Computed values

Mn4SnS8 in R-3m / DFT-r2SCAN / shear modulus 28.9 GPa / Young's modulus (Y) 70.3 GPa / lateral contraction ratio ν 0.22 / crystal density 3.69 g cm⁻³ / bulk modulus under hydrostatic loading 38.6 GPa / universal elastic anisotropy index 0.58